Calculated properties

## a-HfO$_{2}$ slab with 6.7 surface OH per nm², reaction Si3H8 → SiH(SiH3)2* + H*, 1.19 nm² periodic slab model
r2SCAN+rVV10 results
remark: one patch of a glass that a learned potential made
length of the new Si-O bond in the product: 1.72 angstrom
length of the new H-Hf bond in the product: 1.97 angstrom